At the r2SCAN meta-GGA level, a-Al2O3 covered by crystalline Zr3HfN4 (remark: a learned potential made the glass) shows a vacuum work function of the separated metal slab of 4.313 eV and a work of separation W_sep without relaxation of 1.210 J/m^2. At the r2SCAN meta-GGA level, a-ZrO2 covered by crystalline ScZrC2, with 7 interfacial O atoms per nm² (remark: a learned potential made the glass) shows a vacuum work function of the separated metal slab of 5.690 eV. At the r2SCAN meta-GGA level, a-ZrO2 covered by crystalline Hf3AlN4 (remark: a learned potential made the glass) shows a vacuum work function of the separated metal slab of 4.703 eV and a work of separation W_sep without relaxation of 2.006 J/m^2. At the r2SCAN meta-GGA level, a-ZrO2 covered by crystalline RuV, with 4.5 interfacial O atoms per nm² (remark: a learned potential made the glass) shows a vacuum work function of the separated metal slab of 5.218 eV and a work of separation W_sep without relaxation of 3.219 J/m^2. According to r2SCAN meta-GGA, a-ZrO2 covered by largely disordered Au3Pb, with 7 interfacial O atoms per nm² (remark: a learned potential made the glass) has a vacuum work function of the separated metal slab of 5.015 eV. At the r2SCAN meta-GGA level, a-HfO2 covered by Ba3Au (remark: a learned potential made the glass) shows a vacuum work function of the separated metal slab of 2.311 eV. According to r2SCAN meta-GGA, a-HfSiO4 covered by crystalline TaZrC2, with 7 interfacial O atoms per nm² (remark: a learned potential made the glass) has a vacuum work function of the separated metal slab of 4.717 eV. According to r2SCAN meta-GGA, a-ZrO2 covered by crystalline W3AlN4, with 2 interfacial O atoms per nm² (remark: a learned potential made the glass) has a vacuum work function of the separated metal slab of 4.717 eV and a work of separation W_sep without relaxation of 3.984 J/m^2. At the r2SCAN meta-GGA level, crystalline MoWC2 on amorphous HfO2 with 7 O/nm² between them (remark: a learned potential made the glass) shows a vacuum work function of the separated metal slab of 5.817 eV. According to r2SCAN meta-GGA, a-Al2O3 covered by crystalline Au, with 2 interfacial O atoms per nm² (remark: a learned potential made the glass) has a vacuum work function of the separated metal slab of 5.966 eV and a work of separation W_sep without relaxation of 1.337 J/m^2. According to r2SCAN meta-GGA, a-HfO2 covered by crystalline MoOs (remark: a learned potential made the glass) has a vacuum work function of the separated metal slab of 4.640 eV and a work of separation W_sep without relaxation of 2.647 J/m^2. According to r2SCAN meta-GGA, crystalline Ta3Ti on amorphous Al2O3 with 4.5 O/nm² between them (remark: a learned potential made the glass) has a vacuum work function of the separated metal slab of 4.538 eV and a work of separation W_sep without relaxation of 2.321 J/m^2. At the r2SCAN meta-GGA level, a-Al2O3 covered by largely disordered NbY, with 4.5 interfacial O atoms per nm² (remark: a learned potential made the glass) shows a vacuum work function of the separated metal slab of 3.090 eV. At the r2SCAN meta-GGA level, crystalline Hf3WN4 on amorphous Al2O3 with 4.5 O/nm² between them (remark: a learned potential made the glass) shows a vacuum work function of the separated metal slab of 5.510 eV. At the r2SCAN meta-GGA level, a-ZrO2 covered by Tl3Ni (remark: a learned potential made the glass) shows a vacuum work function of the separated metal slab of 3.511 eV and a work of separation W_sep without relaxation of 0.311 J/m^2. At the r2SCAN meta-GGA level, a-ZrO2 covered by W3Lu (remark: a learned potential made the glass) shows a vacuum work function of the separated metal slab of 3.202 eV and a work of separation W_sep without relaxation of 3.924 J/m^2.